Computed values

- Y₃PS₂ (P3̄m1, #164): HSE06 D(E) averaged from about 0.4 eV below to about 0.4 eV above EF 0.322 states/eV per atom
- ZrV3B4 (Pmm2): PBEsol frequency of the lowest Γ-point optical mode (negative values denote imaginary frequencies) 158.6 cm⁻¹, EPC constant λ 0.213, electronic MFP λe (T = 300 K) 9.698 nm
- VW2N3 (Cm), on the lattice of TaW2N3: PBEsol EPC constant λ 0.815, electronic MFP λe (T = 300 K) 3.078 nm
- TaNbCo₄Al₆ (I4/mmm, #139): PBEsol frequency of the lowest Γ-point optical mode (negative values denote imaginary frequencies) 121.1 cm⁻¹